{"formula": "B1 MgO", "case": "Mg vacancy defect paired with O-site N (v(Mg)–N(O)), spin-1/2 center with charge 0, near-Cs symmetry", "xc": "DD-PBE0 on HSE06 geometries", "remark": "this charge is never the stable one", "total spin population on the Mg atoms [electrons]": 0.04, "total spin population on the N atoms [electrons]": 0.72, "total spin population on the O atoms [electrons]": 0.24}